Computed values

1. SnScSbTe<sub>4</sub>, 2D form: SevenNet-0 (machine-learned potential) E<sub>form</sub> -0.59 eV atom⁻¹
2. cubic K<sub>2</sub>NiF<sub>6</sub> (Fm-3m, no. 225): GGA-PBE average volume per atom 15.7 Å³/atom
3. ScCuCr2S4 (P4/mmm): GGA-PBEsol magnetization M 0.00 Bohr magnetons per atom
4. PbSi3 (C2/m): GGA-PBE average volume per atom 24.6 Å³/atom
5. PbSe, 2D form: WC electron affinity χ 3.22 eV
6. KLi6BiO6 (R-3m), +1% uniaxial strain along [1-100]: PBE+D4 hole effective mass (harmonic mean over directions) 1.785 m_0, E(ε) − E(0) 0.323 meV/atom, longitudinal stress in uniaxial tension (+) or compression (−) 0.980 GPa
7. trigonal ordered CrS<sub>0.5</sub>Se<sub>0.5</sub> (P3m1, no. 156): SevenNet-0 (machine-learned potential) E<sub>form</sub> -0.34 eV atom⁻¹
8. hexagonal KPb<sub>2</sub>PCl<sub>2</sub> (P-6m2, no. 187), pressurized to 8 GPa: GGA-PBE calculated bandgap 0.00 eV
9. rhombohedral InSbSeTe<sub>2</sub> (R3m, no. 160), uniaxial strain ε = -1.5% along [1-100]: PET-OMat-S+D3(BJ) (machine-learned potential) average volume per atom 28.7 Å³/atom
10. hexagonal ordered AlSe<sub>0.5</sub>S<sub>0.5</sub> (P6<sub>3</sub>mc, no. 186): LDA E<sub>form</sub> -0.81 eV atom⁻¹
11. tetragonal BiFeO<sub>3</sub> (P4mm, no. 99), +4.5% (001) biaxial strain, out-of-plane dimension fixed: rev-vdW-DF2 average nearest-neighbor distance 2.018 angstrom, shortest Fe–neighbor distance in the first coordination shell 1.830 angstrom, maximum first-shell Fe–neighbour separation r<sub>max</sub> 2.044 angstrom
12. cubic SnNF (F-43m, no. 216): GGA-PBEsol E<sub>form</sub> -0.81 eV atom⁻¹
13. tetragonal ordered Ca<sub>0.5</sub>Sr<sub>0.5</sub>O<sub>2</sub> (I422, no. 97), ε = +3% along [001], all other strain components zero: r²SCAN calculated min. direct gap 3.432 eV
14. orthorhombic AlB<sub>7</sub>N<sub>8</sub> (Imm2, no. 44): LDA E<sub>form</sub> -1.30 eV atom⁻¹
15. rhombohedral Pb<sub>2</sub>Cd<sub>2</sub>SnTe<sub>5</sub> (R3m, no. 160), +1.5% (0001) biaxial strain, out-of-plane dimension fixed: PET-OMat-S (machine-learned potential) E(ε) − E(0) 3.416 meV/atom, mean biaxial stress (tension positive) 1.052 GPa
16. MnFeNi6 (Pmm2): LDA magnetization M 1.10 Bohr magnetons per atom